DFT results

Task: estimate the DFT-LDA result for In3TeS2 [C2/m] (remark: doubtful: it includes the strain energy of another functional's geometry).
Answer: mixing enthalpy with respect to R-3m InTe and R-3m InS 11.11 meV per atom